- gaseous InMe2(NEtMe): PBE0-D3(BJ) permanent electric dipole moment 0.77 D, highest occupied molecular orbital (HOMO) energy -5.63 eV, theoretical HOMO–LUMO gap 5.05 eV, zero-point energy (ZPE) 473.7 kJ/mol, standard absolute molar entropy, 298 K 466 J/(mol K), calculated harmonic wavenumber of the strongest IR absorption band 2958 1/cm
- gaseous POI, name: iodooxophosphorus: ωB97M-V without VV10//ωB97X-D3(BJ) net dipole moment 1.84 D
- isolated neutral Hg–Bi diatomic system, for the lowest state found, signed by the polarity of the bismuth end: scalar-relativistic r²SCAN dipole moment μ at an interatomic distance of 1 Å -0.64 D, dipole moment μ at an interatomic distance of 1.1 Å 0.96 D, dipole moment μ at an interatomic distance of 1.2 Å 0.73 D, dipole moment μ at an interatomic distance of 1.3 Å 0.34 D, dipole moment μ at an interatomic distance of 1.4 Å 0.13 D, dipole moment μ at an interatomic distance of 1.5 Å -0.20 D
- isolated neutral Ar–Ca diatomic system, for the lowest state found, signed by the polarity of the calcium end: scalar-relativistic r²SCAN dipole moment μ at an interatomic distance of 1.1 Å 0.38 D, dipole moment μ at an interatomic distance of 1.2 Å -0.15 D, dipole moment μ at an interatomic distance of 1.3 Å 0.41 D, dipole moment μ at an interatomic distance of 1.4 Å 0.41 D, dipole moment μ at an interatomic distance of 1.5 Å 0.11 D, dipole moment μ at an interatomic distance of 1.6 Å -0.36 D
- gaseous Al(CH3)2I: ωB97X-D3(BJ) net dipole moment 2.25 D
- gaseous Fe(C8H14NO)2 (C8H14NO has SMILES CC([O-])=CC(C)=NC(C)C), from the crystal with space group Iba2, 4 formula units per primitive cell: rev-vdW-DF2 permanent electric dipole moment (μ) 2.62 D, mean Fe-O bond length 1.911 angstrom, mean Fe-N bond length 1.999 angstrom
- gaseous Zr(C6H6NO)2(NMe2)2 (C6H6NO has SMILES Cc1cccc([O-])n1), from the crystal with space group P-1, 2 formula units per primitive cell, hypothetical packing copied from the Ti analogue: rev-vdW-DF2 permanent electric dipole moment (μ) 3.04 D, mean Zr-O bond length 2.167 angstrom, mean Zr-N bond length 2.222 angstrom
- gaseous MgEt(NH2), name: amido(ethyl)magnesium: ωB97M-V without VV10//ωB97X-D3(BJ) net dipole moment 0.19 D
- gaseous RuH(SiHCl2)(CO)3: ωB97X-D3(BJ) net dipole moment 3.54 D
- gaseous RuH(PF3)4, name: hydridotetrakis(trifluorophosphine)ruthenium: ωB97M-V without VV10//ωB97X-D3(BJ) net dipole moment 0.46 D
- gaseous BH2(PH3), name: dihydrido(phosphine)boron: ωB97M-V without VV10//ωB97X-D3(BJ) net dipole moment 3.32 D
- gaseous Ta(NEt)F3: PBE0-D3(BJ) permanent electric dipole moment 1.35 D, highest occupied molecular orbital (HOMO) energy -7.79 eV, theoretical HOMO–LUMO gap 6.96 eV, zero-point energy (ZPE) 203.2 kJ/mol, standard absolute molar entropy, 298 K 409 J/(mol K), calculated harmonic wavenumber of the strongest IR absorption band 675 1/cm
- gaseous PEt, name: ethylphosphorus: ωB97M-V without VV10//ωB97X-D3(BJ) net dipole moment 1.46 D
- gaseous Ir(C5Me5)(C2H4), name: (ethylene)(pentamethylcyclopentadienyl)iridium: ωB97M-V without VV10//ωB97X-D3(BJ) net dipole moment 2.75 D
- gaseous MoOI4: PBE0-D3(BJ) molecular dipole 1.36 D, highest occupied molecular orbital energy -7.08 eV, theoretical HOMO-LUMO gap 1.82 eV, zero-point energy (ZPE) 15.4 kJ/mol, S⦵ at 298 K 465 J/(mol K)
- gaseous [Zn(OiPr)2]2: PBE0-D3(BJ) permanent electric dipole moment 0.20 D, highest occupied molecular orbital (HOMO) energy -6.96 eV, theoretical HOMO–LUMO gap 6.34 eV, zero-point energy (ZPE) 1030.7 kJ/mol, standard absolute molar entropy, 298 K 725 J/(mol K), calculated harmonic wavenumber of the strongest IR absorption band 1196 1/cm
- gaseous Y(iBu)3: PBE0-D3(BJ) permanent electric dipole moment 0.38 D, highest occupied molecular orbital (HOMO) energy -5.56 eV, theoretical HOMO–LUMO gap 4.96 eV, zero-point energy (ZPE) 939.7 kJ/mol, standard absolute molar entropy, 298 K 596 J/(mol K), calculated harmonic wavenumber of the strongest IR absorption band 2549 1/cm
- gaseous Ga2(tBu)4(CH5N2)2 (CH5N2 has SMILES CN[NH-]), from the crystal with space group P21/c, 4 formula units per primitive cell: rev-vdW-DF2 permanent electric dipole moment (μ) 0.00 D, mean Ga-C bond length 2.035 angstrom, mean Ga-N bond length 2.064 angstrom
- gaseous ZnMe(NiPr2): PBE0-D3(BJ) permanent electric dipole moment 0.28 D, highest occupied molecular orbital (HOMO) energy -5.58 eV, theoretical HOMO–LUMO gap 5.30 eV, zero-point energy (ZPE) 601.8 kJ/mol, standard absolute molar entropy, 298 K 478 J/(mol K), calculated harmonic wavenumber of the strongest IR absorption band 3125 1/cm
- an isolated pair of neutral Fe and Hg atoms, lowest electronic state found, positive if the Hg end is positive: scalar-relativistic r²SCAN dipole moment μ at an interatomic distance of 1.4 Å 1.20 D, dipole moment μ at an interatomic distance of 1.5 Å 0.07 D, dipole moment μ at an interatomic distance of 1.6 Å 0.22 D, dipole moment μ at an interatomic distance of 1.8 Å 0.31 D, dipole moment μ at an interatomic distance of 2 Å 0.34 D, dipole moment μ at an interatomic distance of 2.2 Å 0.38 D
- gaseous RhH(CH2CHCH2)Cl(CO)2: ωB97X-D3(BJ) net dipole moment 5.14 D
- an isolated pair of neutral N and Na atoms, lowest electronic state found, positive if the Na end is positive: scalar-relativistic r²SCAN dipole moment μ at an interatomic distance of 0.07 Å -0.48 D, dipole moment μ at an interatomic distance of 0.1 Å -0.79 D, dipole moment μ at an interatomic distance of 0.125 Å -0.99 D, dipole moment μ at an interatomic distance of 0.15 Å -1.15 D, dipole moment μ at an interatomic distance of 0.2 Å -1.30 D, dipole moment μ at an interatomic distance of 0.25 Å -2.11 D
- gaseous SnMe3Cl: PBE0-D3(BJ) permanent electric dipole moment 3.38 D, highest occupied molecular orbital (HOMO) energy -7.90 eV, theoretical HOMO–LUMO gap 7.35 eV, zero-point energy (ZPE) 286.6 kJ/mol, standard absolute molar entropy, 298 K 405 J/(mol K), calculated harmonic wavenumber of the strongest IR absorption band 792 1/cm
- isolated neutral Ar–Cr diatomic system, for the lowest state found, signed by the polarity of the chromium end: scalar-relativistic r²SCAN dipole moment μ at an interatomic distance of 3 Å -1.07 D
- gaseous Cu(thd), name: (2,2,6,6-tetramethyl-3,5-heptanedionato)copper: ωB97M-V without VV10//ωB97X-D3(BJ) net dipole moment 0.27 D
- gaseous Mo(iPrCp)2H2, name: dihydridobis(isopropylcyclopentadienyl)molybdenum: ωB97M-V without VV10//ωB97X-D3(BJ) net dipole moment 1.10 D
- gaseous InF3: PBE0-D3(BJ) permanent electric dipole moment 0.02 D, highest occupied molecular orbital (HOMO) energy -11.18 eV, theoretical HOMO–LUMO gap 7.74 eV, zero-point energy (ZPE) 13.5 kJ/mol, standard absolute molar entropy, 298 K 309 J/(mol K), calculated harmonic wavenumber of the strongest IR absorption band 636 1/cm
- gaseous Mo(PH3), name: (phosphine)molybdenum: ωB97M-V without VV10//ωB97X-D3(BJ) (remark: a species has a lower, rearranged form) net dipole moment 3.95 D
- gaseous SeMe(SMe): PBE0-D3(BJ) permanent electric dipole moment 1.95 D, highest occupied molecular orbital (HOMO) energy -6.50 eV, theoretical HOMO–LUMO gap 5.75 eV, zero-point energy (ZPE) 200.4 kJ/mol, standard absolute molar entropy, 298 K 352 J/(mol K), calculated harmonic wavenumber of the strongest IR absorption band 3055 1/cm
- gaseous InCl2(OH), name: dichloro(hydroxo)indium: ωB97M-V without VV10//ωB97X-D3(BJ) net dipole moment 1.30 D
- gaseous CrO2Cl2, name: dichlorodioxochromium: ωB97M-V without VV10//ωB97X-D3(BJ) net dipole moment 0.45 D
- gaseous C3H8, name: propane: ωB97M-V without VV10//ωB97X-D3(BJ) net dipole moment 0.09 D, electronic contribution to the mean static polarizability 6.10 Å^3